Calculated properties

Compound & Symmetry & Method & Result \\
\hline
C$_{13}$H$_{22}$O$_{3}$ & P2$_{1}$ & r2SCAN+rVV10 & volume per atom 7.3 A^3/atom \\
Ra$_{4}$Au$_{3}$ & C2/m & r²SCAN & worst-axis resistivity scaling figure of merit ρ$_{0}$ × λ 46.2 ×10⁻¹⁶ Ω m² \\
Na$_{3}$IrH$_{6}$ & Pnma & r²SCAN & formation energy from the elements -0.47 eV per atom \\
Ca2Pd3CuSn4 & P-4m2 & r²SCAN & density of states at the Fermi level with spin-orbit coupling 0.41 per eV per atom \\